Simulation summary

Pb₂HgSnSe₄ [R-3m] | HSE06 | calculated bandgap: 0.50 eV
Mg₂OS [Pmmn] | DD-PBE0 | calculated bandgap: 4.87 eV
Ti₂Co [I4/mmm], at 8 GPa | r²SCAN+rVV10 | calculated bandgap: 0.00 eV; vs observed: Ti2Co (Fd-3m) at ambient pressure: band gap 0 eV (a metal, no gap)
Ti₃RuPt₂Fe₃Al₃ [Imm2] | PBEsol+DMFT | calculated bandgap: 0.00 eV
VTl₂F₄ [I4/mmm] | HSE06 (remark: doubtful) | calculated bandgap: 1.18 eV
W₂Mo₂SeS₇ [P1] | HSE06+D3(BJ) | calculated bandgap: 1.28 eV
HfZrGe₂O₈ [Cm], at 20 GPa | r²SCANh+SOC | calculated bandgap: 5.85 eV
GaAlB2N4 [Pm] | MS-PBEl | calculated bandgap: 4.30 eV